First-principles data

optB88-vdW predicts that the ordered Sc0.75Ga0.25N (010) surface (C2/m) (7.8 Å thick layer) has a valence band maximum below the vacuum level of 3.5 eV.